DFT results

At the rev-vdW-DF2 level, tetragonal Pt2Si shows an electronic DOS in a window of about ±0.2 eV centered on the Fermi energy of 0.257 states/eV per atom and a ⟨vF⟩ of 10.27 10⁵ m/s.
According to r²SCAN, HfIrCuIn in F-43m has a lattice constant a of 6.438 Å, a D_calc of 13.67 g cm⁻³ and an average nearest-neighbour interatomic distance of 2.788 Å.